{"formula": "ordered InTe0.5Se2.5", "sg": "P1, #1", "xc": "r²SCAN+rVV10", "density [g/cm³]": 5.51, "energy above competing phases [meV/atom]": 23, "cohesive energy [eV/atom]": 3.07}
{"formula": "FeF3", "sg": "P4332", "xc": "r²SCAN+U, by a search for non-collinear orders", "net moment with spins free to turn [μB per formula unit]": 0.00}
{"formula": "La2Ni2Se5", "sg": "Pnma, #62", "xc": "r²SCAN+rVV10", "formation energy [eV per atom]": -1.40}
{"formula": "HoTi3Sn", "sg": "P-3", "xc": "DFT (r2SCAN)", "formation energy [eV per atom]": -0.07}
{"formula": "Ta2MoO6", "sg": "P-31m, #162", "xc": "r²SCAN+U", "gain of a spin spiral over the lowest collinear order [meV per magnetic atom]": 0.0, "share of a twist's cost that competing couplings take away [%]": 380, "angle from collinear of the spiral's nearest spins that turn [°]": 0.00, "twist of the spin spiral [° per nm]": 0}
{"formula": "TaIr", "sg": "Pmma, #51", "xc": "r²SCAN+rVV10", "net magnetic moment [μB per atom]": 0.00}
{"formula": "SnWO5", "sg": "P2_1/c, #14", "xc": "r²SCAN+rVV10", "formation energy [eV per atom]": -2.12}
{"formula": "Co9Si4B2(101) slab", "sg": "I-42m, #121", "xc": "DFT (r2SCAN)", "surface energy [J/m²]": 2.41}
{"formula": "Ru2WO6", "sg": "C2/m", "xc": "DFT (r2SCAN)", "formation energy [eV per atom]": -1.55}
{"formula": "Mg3Ru2In5", "sg": "Pmm2", "xc": "DFT (r2SCAN)", "formation energy [eV per atom]": -0.04}
{"formula": "Mn2GeWO6", "sg": "P1, #1", "xc": "r²SCAN+U", "bulk modulus [GPa]": 166}
{"formula": "copper(II) metasilicate", "sg": "P4/m, #83", "xc": "r²SCAN+U+rVV10", "largest atomic moment [μB]": 0.74, "magnetisation [T]": 0.00, "lead of parallel spins over the best other order [meV per magnetic atom]": -2}
{"formula": "Ti3Se4", "sg": "P63/m", "case": "u: 5.1, j: 0.64, double counting: fixed, bands: r2scan, kelvin: 600", "xc": "r²SCAN+DMFT at 600 K with U = 5.1 eV, J = 0.64 eV and a fixed double counting", "magnetic ions' share of the states at the poorer edge of the gap by DMFT, taken as 0 if there is no gap or a wide band sets it [%]": 0.00}
{"formula": "BiVO4", "sg": "Ama2", "xc": "an optimally tuned hybrid with spin-orbit coupling", "calculated band gap [eV]": 4.30}
{"formula": "MnZrGeN3", "sg": "P-1", "xc": "DFT (r2SCAN)", "largest atomic moment [μB]": 3.28, "magnetisation [T]": 0.00, "size of the spin polarisation at Fermi level [%]": 0.00, "lead of parallel spins over the best other order [meV per magnetic atom]": -152}
{"formula": "WRuIr2Pt", "sg": "P4/nmm, #129", "xc": "DFT (r2SCAN)", "volume [Å³ per atom]": 14.6}